With LDA, we obtain for AlGaNi<sub>2</sub>Sn in #8 (remark: doubtful: it includes the strain energy of another functional's geometry) an energy relative to the ordered P2/m structure of -13.73 meV per atom.
With r2SCAN, we obtain for Ca3Sc3Sn2TaO14 in P321 (at 3 GPa) a calculated lowest direct band-gap energy E<sub>dir</sub> of 3.596 eV.
With SevenNet-0 (machine-learned potential), we obtain for Hg2Cd3Se5 in R3m a formation energy per atom of -0.46 eV per atom.
Calculations on CoCu2Al3 in P4/mmm with SevenNet-0 (machine-learned potential) (remark: doubtful: it relaxed to a cell whose proportions differ from the given one's by over 8%) yield a lowest zone-center optical phonon frequency (negative if imaginary) of 74.20 cm-1.
Calculations on InCoF6 in R-3 with PET-OMat-S (machine-learned potential) yield a lowest zone-center optical phonon frequency (negative if imaginary) of -146.8 cm-1.
With r²SCAN+rVV10, we obtain for BrFPb in #63 (started as P21/m) a relative energy vs. the Cmcm polymorph of 0.00 meV per atom.
Calculations on Mg<sub>2</sub>Pb<sub>3</sub>Se<sub>5</sub> in #166 (+2% biaxial strain in the (11-20) plane, other dimensions held) with r2SCAN yield a total energy per atom referenced to zero strain of 7.998 meV per atom and a ⟨σ<sub>∥</sub>⟩ (tension positive) of 2.413 GPa.
Calculations on C<sub>3</sub>Si in #51 (+3% biaxial strain in the (001) plane) with HSE06 yield an average volume per atom of 8.3 A^3/atom.